compound	space group	case	theory	remark	result
RbNaCdF6	P312	+3% shear strain between [11-20] and [0001]	DFT-r2SCAN	doubtful: two programs disagree under PBEsol	minimum first-shell distance around F 2.052 Å
Rh3Sn	P63/mmc	-	rSCAN	-	enthalpy of formation -0.28 eV atom⁻¹